## unsupported (100) nanosheet comprising 6 cationic layers of orthorhombic Pca21-ZrO2, polar axis ∥ c, uncapped, 1×2 cell, Zr-site Sc doping in the surface cation plane, 2 Sc and 1 O vacancy per 51 Å²
PBEsol on r²SCAN+rVV10 geometries results
remark: the same calculation in r2SCAN+rVV10 missed its lab check; the doped film is only metastable; includes a rearrangement of a face with the dopants in the middle
segregation energy from the film center, negative if favorable: -0.545 eV per Sc